Calculated properties

AgNiPd3Sn (R3m)
functional: DFT (r2SCAN)
remark: doubtful: the cell and its end members may not have kept one structure
energy relative to the composition-weighted average of AgNi$_4$Sn and AgPd$_4$Sn in their F-43m forms: -20.37 meV per atom

SnPdNi$_3$Ag (R3m)
functional: DFT (r2SCAN)
remark: doubtful: the cell and its end members may not have kept one structure
energy relative to the composition-weighted average of AgNi$_4$Sn and AgPd$_4$Sn in their F-43m forms: 2.084 meV per atom